Calculated properties

Ge3 N4, (0001) slab, ≈8 Å thick, N → Sb substitution at the outermost N sites
functional: DFT-PBE
conduction band minimum below the vacuum level: 4.40 eV